Simulation summary

| crystal | symmetry | expt. | functional | remark | bulk over shear modulus | longitudinal sound speed [km/s] | transverse sound speed [km/s] | mean sound speed [km/s] | Debye temperature [K] | minimum lattice thermal conductivity [W/(m K)] |
|---|---|---|---|---|---|---|---|---|---|---|
| rhombohedral MgPd2Zn2Ga2 | R-3m | - | r2SCAN | metallic, and in good metals electrons carry most of the heat | 2.70 | 4.48 | 2.23 | 2.50 | 298 | 0.79 |
| Bi6RuO12 | P-1 | - | r2SCAN | - | 3.26 | 3.55 | 1.65 | 1.86 | 225 | 0.63 |
| cubic MgGa5O8 | F-43m | - | r2SCAN | metallic, and in good metals electrons carry most of the heat | 2.66 | 7.00 | 3.51 | 3.93 | 532 | 1.6 |
| triclinic Nb13In2 | P-1 | - | r2SCAN | metallic, and in good metals electrons carry most of the heat | 3.88 | 5.00 | 2.19 | 2.47 | 279 | 0.75 |
| rhombohedral Ti2FeRhSb2 | R3m | - | r2SCAN | metallic, and in good metals electrons carry most of the heat | 2.02 | 5.25 | 2.87 | 3.20 | 361 | 0.88 |
| Sr2B2O5 | P21/c | - | r2SCAN | - | 2.44 | 5.66 | 2.92 | 3.27 | 407 | 1.1 |
| LaCoSi2 | R-3m | - | r2SCAN | metallic, and in good metals electrons carry most of the heat | 1.94 | 5.92 | 3.27 | 3.65 | 415 | 1.0 |
| trigonal Ca3Mn2Cu2As4 | P-3m1 | - | r2SCAN | - | 1.45 | 5.10 | 3.05 | 3.38 | 367 | 0.83 |
| monoclinic Na2(SH)I | P21/m | - | r2SCAN | - | 1.98 | 3.40 | 1.87 | 2.08 | 216 | 0.48 |
| trigonal magnesium bromide (MgBr2) | P-3m1 | - | r2SCAN+rVV10 | - | 1.72 | 3.14 | 1.80 | 2.00 | 199 | 0.42 |
| monoclinic Yb5Pt2 | C2/c | - | r2SCAN | metallic, and in good metals electrons carry most of the heat | 2.18 | 2.68 | 1.43 | 1.60 | 159 | 0.34 |
| tetragonal La2Rh4ZnSi3 | P-4m2 | - | r2SCAN | metallic, and in good metals electrons carry most of the heat | 3.54 | 5.06 | 2.29 | 2.58 | 295 | 0.79 |
| rhombohedral CaNiCuGa | R3m | - | r2SCAN | metallic, and in good metals electrons carry most of the heat | 2.13 | 4.66 | 2.50 | 2.79 | 316 | 0.77 |
| tetragonal ordered Mg0.25Zn0.75Se | I-42m | - | r2SCAN | - | 2.37 | 4.49 | 2.33 | 2.61 | 271 | 0.62 |
| tetragonal La2MgRh4Ga3 | P-4m2 | - | r2SCAN | metallic, and in good metals electrons carry most of the heat | 4.07 | 4.36 | 1.88 | 2.12 | 236 | 0.63 |
| Y5InAl4 | P4/mmm | - | r2SCAN | metallic, and in good metals electrons carry most of the heat | 1.93 | 4.87 | 2.70 | 3.01 | 310 | 0.69 |
| Y6CuAl5 | Cmmm | - | r2SCAN | metallic, and in good metals electrons carry most of the heat | 1.95 | 5.08 | 2.81 | 3.13 | 327 | 0.73 |
| hexagonal magnesium oxide (MgO) | P63mc | MgO (Fm-3m): transverse speed of sound 6.04 km/s (isotropic average); MgO (periclase, Fm-3m): longitudinal speed of sound 9.68 km/s, Debye temperature 936 K (298 K, from elastic constants, from room-temperature elastic moduli) | r2SCAN | - | 2.41 | 8.32 | 4.30 | 4.82 | 629 | 1.8 |
| orthorhombic CaNi6Zn6 | Immm | - | r2SCAN | metallic, and in good metals electrons carry most of the heat | 2.40 | 5.18 | 2.68 | 3.00 | 378 | 1.1 |
| orthorhombic KCuThS3 | Cmcm | - | r2SCAN | - | 2.03 | 3.50 | 1.91 | 2.13 | 217 | 0.48 |
| rhombohedral LaY2ScIn4 | R-3m | - | r2SCAN | metallic, and in good metals electrons carry most of the heat | 2.91 | 3.69 | 1.79 | 2.01 | 200 | 0.45 |
| tetragonal iron oxyfluoride (FeOF) | P42/m | - | r2SCAN+U | - | 2.20 | 7.15 | 3.80 | 4.25 | 570 | 1.7 |
| monoclinic BaPb2O2Te | P21/m | - | r2SCAN+rVV10 | - | 1.95 | 2.63 | 1.45 | 1.62 | 162 | 0.35 |
| MnFeSi2 | P4/mmm | - | r2SCAN | metallic, and in good metals electrons carry most of the heat | 2.13 | 7.83 | 4.21 | 4.70 | 641 | 1.9 |
| PbWO3(SeO3) | P-1 | - | r2SCAN | - | 2.04 | 3.64 | 1.99 | 2.21 | 269 | 0.70 |
| hexagonal Sc4C2BiS | P-6m2 | - | r2SCAN | metallic, and in good metals electrons carry most of the heat | 1.57 | 6.14 | 3.61 | 4.00 | 462 | 1.1 |
| ScPt7Si2 | I4/mmm | - | r2SCAN | metallic, and in good metals electrons carry most of the heat | 2.74 | 4.61 | 2.28 | 2.56 | 306 | 0.82 |
| orthorhombic TaRuP | Pnma | - | r2SCAN | metallic, and in good metals electrons carry most of the heat | 2.25 | 6.04 | 3.19 | 3.57 | 441 | 1.2 |
| hexagonal Ca2Mn12P7 | P-6 | - | r2SCAN | metallic, and in good metals electrons carry most of the heat | 1.25 | 5.72 | 3.56 | 3.92 | 479 | 1.2 |
| monoclinic Zn(H2PO2)2·H2O | P21/c | - | r2SCAN | - | 2.82 | 4.59 | 2.25 | 2.53 | 346 | 1.1 |
| Sr2Pt | Pnnm | - | r2SCAN | metallic, and in good metals electrons carry most of the heat | 1.90 | 2.95 | 1.64 | 1.83 | 162 | 0.31 |
| NaPb | I41/acd | - | r2SCAN | - | 1.63 | 2.31 | 1.34 | 1.49 | 140 | 0.28 |